Simulation summary

r2SCAN+rVV10 gives the reaction Hf-O + H2S → Hf-SH + H-O of one molecule with one Hf-O bond in HfO2 glass (at one 2.08 Å bond picked for a low transition state and for a low product, with the attacked Hf bonded to 6 O, and the leaving O to 3 Hf at angles of 106° and 147° to the bond, in the product) (remark: a learned potential made the glass; other bonds change too; the attacked bond doesn't fully break) a Hf···O separation of the attacked centre and the leaving atom of 2.28 Å, a distance between the attacked Hf and the S of the molecule of 2.67 Å, a distance of the transferred hydrogen atom from the molecule's sulfur atom of 3.94 Å and an O···H distance (leaving atom to transferred atom) of 1.00 Å.
r2SCAN+rVV10 gives the band of the O-H stretch of OH bonded to two Hf (one mode per cell) at the reacting site after the step Hf-O-H* + Hf(NMe2)4 → Hf-O-Hf(NMe2)3* + HNMe2 (earlier: HfCl4 binds at O-H and loses Cl as HCl, then H2O replaces the grafted group's Cl with OH, releasing HCl (three times)) on α-cristobalite SiO2(101) surface with 4.9 single silanol groups per nm² (supercell cross-section 1.6 nm²) (remark: the product may have lower forms) a ⟨d⟩ of the stretching bonds of 0.960 Å and a Cartesian harmonic force constant k coupling the two atoms along their bond of 50.4 eV/Å².
r2SCAN+rVV10 gives initially bare Ir(100), after adsorbing 13.6 O per nm² (1.18 nm² cell) a mean Bader charge of added O bonded to 2 Ir of -0.67 e and an average O–Ir distance for added O with 2 bonded Ir neighbours of 1.918 Å.